First-principles data

clean GaAs(111)B-2×2, neutral O atom on As's site, 1.66 nm² cell / r2SCAN+rVV10 (remark: includes a rearrangement of the surface) / mean host–O bond length for substitutional O at a threefold site in the top atomic layer 1.96 Å / mean O–host bond distance with O in the 3rd atomic layer 2.12 Å